Calculated properties

| Compound | Space group | Functional | Bader volume averaged over K sites [Å^3] | Bader volume averaged over V sites [Å^3] | Bader volume averaged over C sites [Å^3] | Bader volume averaged over N sites [Å^3] |
|---|---|---|---|---|---|---|
| K₄VC₆N₆ | P2₁/c | DFT-r2SCAN | 21.5 | 9.1 | 13.6 | 23.9 |